Simulation summary

formula & space group & system & method & remark & result \\
\hline
hexagonal Ti₅Si₃ & - & point defect Nb_{Ti} (8-fold site), 1 in 30 & r2SCAN & - & DOS near EF (about ±0.4 eV) 0.629 states/eV per atom \\
In₂Al₅P₃As₄ & P1 & point defect V_{In}× (next to 1 As and 3 P), 42-atom cell & PBEsol & - & average outward displacement of the defect's nearest neighbors -0.306 angstrom; displacement d_max of the most displaced host atom 0.404 angstrom \\
Bi₆Se₂S₄Te₃ & Cm & - & r2SCAN+D3(BJ) & - & electron effective mass m* 0.18 m_e \\
MnFe₂PtNi₂ & Pm & point defect Li_{Ni} (next to 6 Fe, 2 Mn, 3 Ni and 1 Pt), 25% Li & PBEsol & doubtful: the k-mesh, or the interpolation on it, may be too coarse & net μ_spin per cell 19.49 μ_B \\
ScIn₃GaN₅ & R3m & - & PET-OMat-S (machine-learned potential) & without LO-TO splitting & highest phonon wavenumber at q = 0 (without LO–TO splitting) 637 1/cm \\
Cd₃InGaO₆ & R3m & - & PBE0 & - & computed widest band gap in the vicinity of the Fermi level 2.191 eV; computed energy of the lowest unoccupied state relative to the highest occupied state 2.191 eV \\
TaO₂I & Cmcm & 2D form, 1 layer & rev-vdW-DF2 & - & EA 5.01 eV \\
wurtzite MgTe & - & point defect Br_{Te}, 1 in 18 & mBEEF & doubtful: the moment doesn't fit the electron count, so bands are partly filled on this k-mesh & net μ_spin per cell 0.748 μ_B; highest spin moment of any atom 0.023 μ_B \\
HfNbZn₂ & P4/mmm & point defect Ta_{Hf}, 1 in 8 & LDA & doubtful: it includes the strain energy of another functional's geometry & substitution energy 0.41 eV \\
Pt9CuSn2 & P4/mmm & Pd substituting for Pt (site 4 of 4), 1 in 18 & r2SCAN & - & DOS near EF (about ±0.4 eV) 0.727 states/eV per atom \\
(100) CuAl₁₁ surface & C2/m & 21.7 Å film & N12 & doubtful: it includes the strain energy of another functional's geometry & specific surface energy 1.11 J/m2 \\
CaLa₂Pd₂ & P4/mbm & - & HISS & - & computed E_gap 0.00 eV \\